Calculated properties

orthorhombic Sc₃ON₂ [Immm, No. 71] by r²SCAN → avg. Bader charge (Sc) 1.81 e, avg. Bader charge (O) -1.51 e, avg. Bader charge (N) -1.95 e
ScPd2Al [P63/mmc] by r²SCAN → avg. Bader charge (Sc) 1.67 e, avg. Bader charge (Pd) -1.63 e, avg. Bader charge (Al) 1.59 e
orthorhombic LaAg₇Zn₅ [Imm2, No. 44] by r²SCAN → avg. Bader charge (La) 1.55 e, avg. Bader charge (Ag) -0.27 e, avg. Bader charge (Zn) 0.07 e
orthorhombic ScZr₂Ir [Immm, No. 71] by r²SCAN → avg. Bader charge (Sc) 1.47 e, avg. Bader charge (Zr) 0.57 e, avg. Bader charge (Ir) -2.61 e
cubic Tl₂UZrO₆ [Fm3̄m, No. 225] by r²SCAN → avg. Bader charge (Tl) 0.76 e, avg. Bader charge (U) 3.00 e, avg. Bader charge (Zr) 2.69 e, avg. Bader charge (O) -1.20 e
tetragonal Sr₂MgPt₄Ge₃ [P4̄m2, No. 115] by r²SCAN → avg. Bader charge (Sr) 1.43 e, avg. Bader charge (Mg) 1.55 e, avg. Bader charge (Pt) -1.26 e, avg. Bader charge (Ge) 0.22 e
cubic Ti₃BiH [Pm3̄m, No. 221] by r²SCAN → avg. Bader charge (Ti) 0.81 e, avg. Bader charge (Bi) -1.59 e, avg. Bader charge (H) -0.84 e
triclinic Mg₄SnN₄ [P1̄, No. 2] by r²SCAN → avg. Bader charge (Mg) 1.69 e, avg. Bader charge (Sn) 1.85 e, avg. Bader charge (N) -2.15 e
orthorhombic CsLuMnSe₃ [Cmcm, No. 63] by r²SCAN+rVV10 → avg. Bader charge (Cs) 0.81 e, avg. Bader charge (Lu) 1.91 e, avg. Bader charge (Mn) 1.03 e, avg. Bader charge (Se) -1.25 e
rhombohedral Rb₄AcU₃Te₈ [R3̄m, No. 166] by r²SCAN+rVV10 → avg. Bader charge (Rb) 0.78 e, avg. Bader charge (Ac) 1.90 e, avg. Bader charge (U) 1.73 e, avg. Bader charge (Te) -1.28 e
SrPd3Al5 [Cmcm] by r²SCAN → avg. Bader charge (Sr) 1.45 e, avg. Bader charge (Pd) -2.88 e, avg. Bader charge (Al) 1.44 e
cubic Sr₂AmVO₆ [Fm3̄m, No. 225] by r²SCAN → avg. Bader charge (Sr) 1.64 e, avg. Bader charge (Am) 2.15 e, avg. Bader charge (V) 2.29 e, avg. Bader charge (O) -1.29 e